At the r2SCAN with HSE06 band edges level, NiSi on BeTe(110) (remark: this method failed a lab check: a barrier's change between two contacts on one III–V crystal; this method failed a lab check: a barrier's change between two nitrides or other such compounds on Si or Ge) shows a Φ_Bn of 1.87 eV and a Φ_Bp of 0.543 eV.

At the r2SCAN+rVV10 with HSE06 band edges level, Rh(001) on a wurtzite-structured ZnO(11−20) substrate shows a Φ_Bn of 0.431 eV.

At the r2SCAN+rVV10 with HSE06 band edges level, Pnma CoB(110) on I4/mmm Ba2SnO4(001) (remark: this method failed a lab check: a barrier's change between two metals on one substrate) shows a Φ_Bn of 1.31 eV and a Φ_Bp of 3.12 eV.

At the r2SCAN+rVV10 with HSE06 band edges level, tetragonal MoO2(001) deposited on cubic MgO(100) (remark: this method failed a lab check: a barrier's change between two metals on one substrate) shows a Φ_Bn of 3.34 eV and a Φ_Bp of 3.36 eV.

At the r2SCAN+rVV10 with HSE06 band edges level, Mo(110) on a zircon-structured YVO4(100) substrate shows a Φ_Bn of 0.353 eV.

According to r2SCAN+rVV10 with HSE06 band edges, hexagonal Co(0001) deposited on hexagonal PbI2(0001) [4H polytype] (remark: this method failed a lab check: a barrier's change between two metals on one substrate) has a Φ_Bn of -0.350 eV and a Φ_Bp of 2.55 eV.

At the r2SCAN+rVV10 with HSE06 band edges level, W(110) on a monazite-structured LaPO4(010) substrate shows a Φ_Bn of 3.19 eV.

According to r2SCAN with hybrid band edges, Al0.7Si0.3ON0.43 on a 4H-SiC substrate (remark: a learned potential made the glass; this method failed a lab check: barrier for electrons) has a conduction band discontinuity ΔE_c (positive if higher in Al0.7Si0.3ON0.43) of 1.13 eV.